First-principles data

Within r2SCAN+rVV10 with HSE06 band edges, P-4m2 InGaSb2(100) [zincblende (110)] on top of F-43m AlP(110) is found to have a valence-band offset (InGaSb2 minus AlP) of 1.20 eV and a conduction-band offset (InGaSb2 minus AlP) of -0.96 eV.
Within r2SCAN+rVV10 with HSE06 band edges, P2_1/m HfS3(001) on top of P-31m Li2ZrF6(10-10) is found to have a valence-band offset (HfS3 minus Li2ZrF6) of 3.99 eV and a conduction-band offset (HfS3 minus Li2ZrF6) of -3.05 eV.
Pnma Sb2Se3(100) on top of Fd-3m Si(100) was studied in r2SCAN+rVV10 with HSE06 band edges, where its valence-band offset (Sb2Se3 minus Si) equals 0.16 eV and its conduction-band offset (Sb2Se3 minus Si) equals 0.38 eV.
P2_1/m V2O5(001) on top of Pnma Mg2SiO4(101) was studied in r2SCAN+rVV10 with HSE06 band edges, where its valence-band offset (V2O5 minus Mg2SiO4) equals -1.63 eV and its conduction-band offset (V2O5 minus Mg2SiO4) equals -5.57 eV.
I-42d CuAlS2(110) on top of Fd-3m Lu2Sn2O7(110) was studied in r2SCAN+rVV10 with HSE06 band edges, where its valence-band offset (CuAlS2 minus Lu2Sn2O7) equals 2.50 eV and its conduction-band offset (CuAlS2 minus Lu2Sn2O7) equals 1.18 eV.
Fd-3m ZnGa2O4(110) on P-43n Ag3PO4(110) was studied in r2SCAN+rVV10 with HSE06 band edges, where its valence-band offset (ZnGa2O4 minus Ag3PO4) equals -2.49 eV and its conduction-band offset (ZnGa2O4 minus Ag3PO4) equals 0.16 eV.
Within r2SCAN+rVV10 with HSE06 band edges, P4_2/nmc ZrO2(001) on top of P4/nmm LaCuOS(001) is found to have a valence-band offset (ZrO2 minus LaCuOS) of -4.36 eV and a conduction-band offset (ZrO2 minus LaCuOS) of -1.53 eV.
Pnma MoO3(100) on F-43m ZnS(110) was studied in r2SCAN+rVV10 with HSE06 band edges, where its valence-band offset (MoO3 minus ZnS) equals -2.38 eV and its conduction-band offset (MoO3 minus ZnS) equals -2.58 eV.
P3_221 SiO2(10-10) on top of Pnnm RuAs2(010) was studied in r2SCAN+rVV10 with HSE06 band edges, where its valence-band offset (SiO2 minus RuAs2) equals -3.04 eV and its conduction-band offset (SiO2 minus RuAs2) equals 3.83 eV.
Within r2SCAN+rVV10 with HSE06 band edges, R-3m RbHoS2(10-14) on top of Cmcm BaZnOS(010) (remark: 4f levels left out) is found to have a valence-band offset (RbHoS2 minus BaZnOS) of 0.23 eV and a conduction-band offset (RbHoS2 minus BaZnOS) of 0.00 eV.
Pn-3m Cu2O(111) on P63/mmc LiNbO2(0001) was studied in r2SCAN+rVV10 with HSE06 band edges, where its valence-band offset (Cu2O minus LiNbO2) equals -1.32 eV and its conduction-band offset (Cu2O minus LiNbO2) equals -1.73 eV.
P-3m1 CaMg2As2(0001) on top of R-3m YOF(0001) was studied in r2SCAN+rVV10 with HSE06 band edges, where its valence-band offset (CaMg2As2 minus YOF) equals 4.63 eV and its conduction-band offset (CaMg2As2 minus YOF) equals -0.18 eV.